Simulation summary

Within PBEsol, the (11-20) surface plane of AgAlCu2Li4 (space group R-3m, no. 166) (4.2 Å film) is found to have a mean NN distance of 2.516 Å, a vertical distance between the film's topmost and bottommost nuclei of 3.425 Å and a minimum atomic pair distance r_min of 2.460 Å.

The (010) surface of ZnCl2 (space group Pna21) (15.6 Å film) was studied in PBEsol, where its mean NN distance equals 2.232 Å, its vertical distance between the film's topmost and bottommost nuclei equals 14.33 Å and its minimum atomic pair distance r_min equals 2.099 Å.

An isolated sheet of S5SeSn3 (space group R3, no. 146) (2 layers) was studied in PBE+D3(BJ), where its mean NN distance equals 2.593 Å, its thickness d from the bottommost to the topmost atom equals 8.985 Å and its average layer-to-layer distance equals 5.872 Å.

Within PBE, the (100) surface plane of tetragonal germanium oxide (20.1 Å film) is found to have a mean NN distance of 1.886 Å, a vertical distance between the film's topmost and bottommost nuclei of 19.90 Å and a minimum atomic pair distance r_min of 1.836 Å.

The (110) surface of Cs2Au2Br3Cl3 (space group Fmm2) (16.1 Å film) was studied in PBE (remark: doubtful: the k-mesh, or the interpolation on it, may be too coarse), where its mean NN distance equals 2.667 Å and its minimum atomic pair distance r_min equals 2.329 Å.

Within PBE, the (11-20) surface plane of CdTe2Zn (space group P3m1, no. 156) (9.0 Å film) is found to have a mean NN distance of 2.683 Å, a vertical distance between the film's topmost and bottommost nuclei of 7.489 Å and a minimum atomic pair distance r_min of 2.606 Å.

The (100) surface plane of GePd2Si (space group Pmn2_1, no. 31) (3.5 Å film) was studied in PBE, where its mean NN distance equals 2.355 Å, its vertical distance between the film's topmost and bottommost nuclei equals 2.674 Å and its minimum atomic pair distance r_min equals 2.304 Å.

The (11-20) surface plane of C2NbTi (space group R-3m, no. 166) (6.2 Å film) was studied in r²SCAN, where its mean NN distance equals 2.069 Å, its vertical distance between the film's topmost and bottommost nuclei equals 4.598 Å and its minimum atomic pair distance r_min equals 2.035 Å.

The (0001) surface plane of hexagonal trirubidium antimonide (22.3 Å film) was studied in PBEsol, where its mean NN distance equals 3.667 Å, its vertical distance between the film's topmost and bottommost nuclei equals 20.37 Å and its minimum atomic pair distance r_min equals 3.629 Å.

Within PBEsol, the (001) surface of CuTaS3 (space group Pnma) (17.5 Å film) is found to have a mean NN distance of 2.266 Å, a vertical distance between the film's topmost and bottommost nuclei of 15.49 Å and a minimum atomic pair distance r_min of 2.244 Å.

The (110) surface of PdNiAg2 (space group Pmmm) (6.9 Å film) was studied in PBE, where its mean NN distance equals 2.655 Å, its vertical distance between the film's topmost and bottommost nuclei equals 4.700 Å and its minimum atomic pair distance r_min equals 2.491 Å.

The (110) surface plane of CNNbTi (space group P4/mmm, no. 123) (6.5 Å film) was studied in PBEsol, where its mean NN distance equals 2.101 Å, its vertical distance between the film's topmost and bottommost nuclei equals 4.597 Å and its minimum atomic pair distance r_min equals 2.008 Å.

Within PBE, the (101) surface plane of face-centered tetragonal indium metal (16.6 Å film) is found to have a mean NN distance of 3.338 Å and a vertical distance between the film's topmost and bottommost nuclei of 13.73 Å.

Within PBE+D3(BJ), a sheet of W2MoS5Se (space group Cm) (2 layers) is found to have a mean NN distance of 2.418 Å, a thickness d from the bottommost to the topmost atom of 9.439 Å and an average layer-to-layer distance of 6.117 Å.

The (101) surface plane of CoMo (space group P4/mmm, no. 123) (12.8 Å film) was studied in PBEsol, where its mean NN distance equals 2.527 Å, its vertical distance between the film's topmost and bottommost nuclei equals 10.50 Å and its minimum atomic pair distance r_min equals 2.485 Å.

Within PBE, the (100) surface plane of GeNiSiTi (space group Pmn2_1, no. 31) (3.9 Å film) is found to have a mean NN distance of 2.426 Å, a vertical distance between the film's topmost and bottommost nuclei of 2.494 Å and a minimum atomic pair distance r_min of 2.348 Å.